Crystal & Space group & Method & Result \\
\hline
Er3AlC & Pm-3m & r2SCAN+rVV10 & work of adhesion to Al(111) (r2SCAN+rVV10) 2.36 J m-2; W$_{ad}$/W$_{coh}$ with Al(111) (r²SCAN+rVV10) 1.075 \\
WAlGe & P3$_2$12 & r2SCAN+rVV10 & work of adhesion to Al(111) (r2SCAN+rVV10) 3.12 J m-2; interface energy with Al(111) (r2SCAN+rVV10) 0.28 J m-2; W$_{ad}$/W$_{coh}$ with Al(111) (r²SCAN+rVV10) 1.425 \\